Sr5Mn5O13 in P4/m / r2SCAN+U / in-plane (ab) electron effective mass: 6.7 m_0 / electron mass parallel to the c-axis: 0.30 m_0
AgAlP2S6 in C2, #5 / r2SCAN+rVV10 / electron effective mass at 6° from the a axis: 0.35 m_0 / electron effective mass along the b axis: 0.38 m_0 / me* (6° from c*): 0.91 m_0
C14H10F2N2O2 in P21/c, #14 / r2SCAN+rVV10 / electron effective mass along the b axis: 1.1 m_0 / me* (10° from c*): 1.4 m_0 / electron effective mass at 10° from the a axis: 4.0 m_0
F7PaPb in P21/m, #11 / r²SCAN / conduction-band effective mass at 3° from [101]: 22 m_0
lithium metaplumbate (Li2PbO3) in C2/c, #15 / r²SCAN / mn* at 4° to the bc-plane normal: 0.41 m_0 / me* perpendicular to that axis: 0.42 m_0
Sc2H2Br3Cl in P3m1 / r2SCAN+rVV10 / in-plane (ab) electron effective mass: 3.7 m_0 / electron mass parallel to the c-axis: 1.8 m_0
BaLiN3Np in Cmcm, #63 / r²SCAN / electron mass parallel to the c-axis: 1.8 m_0 / effective electron mass in the a direction: 3.1 m_0
YCmV2O8 in I-4m2, #119 / r²SCAN / in-plane (ab) electron effective mass: 1.3 m_0 / electron mass parallel to the c-axis: 0.95 m_0